Within r2SCAN+SOC, TaV2Si6 [C222] is found to have a volume of 13.2 Å^3/atom.

a (0001)-oriented Mg4PdZn2 surface [R-3m] (14.4 Å thick layer) was studied in PBEsol, where its density of electronic states g(E) within roughly 0.2 eV on either side of the Fermi level equals 0.391 states/eV per atom.

Within HISS, InMnGaF6 [P312] is found to have a net magnetic moment μ of 0.56 μ_B/atom.

A neutral gold-on-indium antisite (Au_In) in AuAgIn4 [P4/mmm] (supercell size: 24 atoms, reference: pure elements) was studied in PET-MAD-S 1.6 (machine-learned potential), where its E_form equals 0.19 eV.